A Ga atom (bonded to 4 O; 3.19 Å from the defect) at interstitial H (charge +1; as a hydroxyl; nearest metals Ga at 2.5 Å, Ga at 2.6 Å, In at 2.7 Å, Ga at 3.2 Å and Ga at 3.4 Å) in a-InGaO (In:Ga = 1:5) was studied in r2SCAN (remark: such values missed their lab check; a learned potential made the glass; includes a lasting rearrangement of the glass), where its ⁷¹Ga QCC (C_Q) equals -13.2 MHz and its ηQ equals 0.46. Within HSE06 on r2SCAN geometries, a Ga atom (neighbours O at 1.85, 1.87 and 1.91 Å; H at 1.55 Å; nearest metal Ga at 3.09 Å; 1.55 Å from the defect) at interstitial H (charge -1; as H on metal; nearest metals Ga at 1.6 Å, Ga at 2.5 Å, Zn at 2.7 Å, Ga at 2.8 Å and Zn at 3.0 Å) in a-GaZnO (Ga:Zn = 1:1) (remark: such values missed their lab check; a learned potential made the glass; usually not the lowest form at this charge; includes a lasting rearrangement of the glass) is found to have a ⁷¹Ga QCC (C_Q) of -23.7 MHz and a ηQ of 0.27. Within HSE06 on r2SCAN geometries, a Ga atom (bonded to 5 O; 3.24 Å from the defect) at an O vacancy holding two H (charge +2; as one H on metal and a hydroxyl; the missing O was bonded to 3 Ga; nearest metals Ga at 1.8 Å, Ga at 1.9 Å, Ga at 2.3 Å, Ga at 3.0 Å and Ga at 3.7 Å) in Ga₂O₃ (amorphous) (remark: such values missed their lab check; a learned potential made the glass) is found to have a ⁷¹Ga QCC (C_Q) of 8.2 MHz. Within LAK on r2SCAN geometries, a Ga atom (bonded to 5 O at 1.86 to 2.03 Å) in amorphous In-Ga-Zn-O (In:Ga:Zn = 1:4:1) (quenched structure 3, no defects) (remark: such values missed their lab check; a learned potential made the glass; the sign means little, as η is near 1) is found to have a ⁷¹Ga QCC (C_Q) of -9.0 MHz. Within LAK on r2SCAN geometries, a Ga atom (neighbours O at 1.81, 1.83, 1.89 and 1.92 Å; nearest metal Ga at 2.72 Å; 3.09 Å from the defect) at interstitial H (charge +1; as a hydroxyl; nearest metals Zn at 2.3 Å, Ga at 2.4 Å, Zn at 2.8 Å, Ga at 3.0 Å and Ga at 3.1 Å) in a-GaZnO (Ga:Zn = 2:1) (remark: such values missed their lab check; a learned potential made the glass) is found to have a ⁷¹Ga QCC (C_Q) of -24.3 MHz and a ηQ of 0.67. Within r2SCAN, a Ga atom (bonded to 5 O; to 4 O without the defect; 2.35 Å from the defect) at interstitial H (charge +1; as a hydroxyl; nearest metals Ga at 2.3 Å, Ga at 2.4 Å, Ga at 2.7 Å, Ga at 2.9 Å and Ga at 3.1 Å) in a-GaZnO (Ga:Zn = 5:1) (remark: such values missed their lab check; a learned potential made the glass) is found to have a ⁷¹Ga QCC (C_Q) of -9.7 MHz and a ηQ of 0.69. A Ga atom (bonded to 4 O; to 5 O without the defect; 3.18 Å from the defect) at an O vacancy holding one H (charge -1; as H on metal; the missing O was bonded to 1 In and 2 Ga; nearest metals In at 1.7 Å, Ga at 1.9 Å, Ga at 2.4 Å, In at 3.2 Å and Ga at 3.4 Å) in a-InGaO (In:Ga = 2:1) was studied in r2SCAN (remark: such values missed their lab check; a learned potential made the glass; it may ionize in a larger cell; metals trap two of the electrons, and in HSE06 such forms are almost never as stable as charge +1; the sign means little, as η is near 1), where its ⁷¹Ga QCC (C_Q) equals -18.8 MHz and its ηQ equals 0.94. Within r2SCAN, a Ga atom (bonded to 4 O; 2.99 Å from the defect) at interstitial H (charge +1; as a hydroxyl; nearest metals Ga at 2.3 Å, Ga at 2.4 Å, In at 2.8 Å, Ga at 3.0 Å and Ga at 3.0 Å) in a-InGaO (In:Ga = 1:2) (remark: such values missed their lab check; a learned potential made the glass) is found to have a ⁷¹Ga QCC (C_Q) of 17.8 MHz and a ηQ of 0.72.